Calculated properties

Task: estimate the HSE06 hybrid DFT result for Na2ScSbSe2S2 (P2/m) (remark: doubtful: it includes the strain energy of another functional's geometry).
Answer: enthalpy of mixing ΔH_mix from the P2/m end members Na₂ScSbSe₄ and Na₂ScSbS₄ 15.40 meV atom⁻¹